| Crystal | Symmetry | Method | Result |
|---|---|---|---|
| CaLa3Co2O8 | Cm | r²SCAN+U | modulus of elasticity in shear 66.8 GPa; tensile modulus 173 GPa; Poisson's ratio 0.29; crystal density 6.31 g cm⁻³; incompressibility K 138 GPa; universal anisotropic index 0.20 |
| Ta2FePdSn2 | I-42d | r²SCAN shifted to the HSE06 gap | calculated absorption threshold measured from the band-gap energy 0.75 eV; absorption threshold for vertical transitions at α = 10 μm⁻¹ 1.91 eV; 589 nm absorption coefficient due to k-conserving transitions 43 per μm; ideal solar conversion efficiency of a 0.5 micron thick PV cell without phonon-assisted absorption 14.3 % |
| Rb2SrCeO4 | P2/m | r²SCAN | splitting of the top two valence bands 0.18 eV |
| NiTi3S6 | R-3 | r²SCAN | average interband ε₂ between 800 and 2500 nm 15 |